LAK on r2SCAN geometries run on substitutionally Sb-doped MgZnO2 (Pmc21, 6.25% of Mg sites, 1.3×10²¹ cm⁻³), ordered alloy, periodic neutral dopants, undoped r2SCAN lattice parameters, site sym. m, w/o SOC (remark: not checked against measurements; another form is close in energy, and other methods may prefer it) finished: Bloch character of the unfolded band at the Fermi energy = 66 %, Sb band character at EF = 15 %, host band weight on the substitution site before doping (at the Fermi surface) = 0.6 %
TASK on r2SCAN geometries run on Be-doped Si (Fd-3m, 3.9×10²⁰ cm⁻³, 0.781 at.% substitutional Be), neutral dopants on a regular lattice, r2SCAN cell of the dopant-free crystal, SOC off (remark: not checked against measurements) finished: Bloch character of the unfolded band at the Fermi energy = 61 %, Be band character at EF = 6.5 %, host band weight on the substitution site before doping (at the Fermi surface) = 0.8 %
r2SCAN run on GaAs (F-43m) with Ca on 3.12% of the Ga sites (6.9×10²⁰ cm⁻³), periodic array of neutral dopants, at the undoped r2SCAN lattice, no spin-orbit coupling (remark: not checked against measurements) finished: Bloch character of the unfolded band at the Fermi energy = 68 %, Ca band character at EF = 4.1 %, host band weight on the substitution site before doping (at the Fermi surface) = 0.9 %